Formula, Case, Method, Remark, Onset of the O K-edge absorption (where the cross-section reaches 0.25 Mb) [eV], Centroid of the O K-edge absorption (over 528 to 548 eV) [eV], Peak energy of the O K-edge absorption (1st of 3 peaks) [eV], Peak energy of the O K-edge absorption (2nd of 3 peaks) [eV], Peak energy of the O K-edge absorption (3rd of 3 peaks) [eV]
amorphous In-Ga-Zn oxide (In:Ga:Zn = 3:1:1), "O atom (neighbours Ga at 1.87 Å (which has 5 O), In at 2.13 Å (5 O), In at 2.16 Å (6 O), In at 2.51 Å (6 O)), defect-free, quenched sample 2, 1 eV broadening, energy scale calibrated to ZnO's measured peak", r2SCAN with a full core hole, such values missed their lab check; a learned potential made the glass, 532.19, 538.34, 533.9, 538.3, 546.2